{"formula": "intermetallic AuAlGa", "sg": "F-43m", "xc": "PET-MAD-S 1.6 (machine-learned potential)", "lowest zone-centre optic mode frequency (negative when imaginary) [cm^-1]": 149.6}
{"formula": "N2OTi2", "sg": "Cmc21", "xc": "GGA-PBE", "lowest zone-centre optic mode frequency (negative when imaginary) [cm^-1]": 114.1}
{"formula": "FePt2Hg", "sg": "P4/mmm", "xc": "SevenNet-0 (machine-learned potential)", "lowest zone-centre optic mode frequency (negative when imaginary) [cm^-1]": 34.63}
{"formula": "magnesium silver copper arsenide (Mg2AgCuAs2)", "sg": "P-4m2", "xc": "SevenNet-0 (machine-learned potential)", "lowest zone-centre optic mode frequency (negative when imaginary) [cm^-1]": 49.16}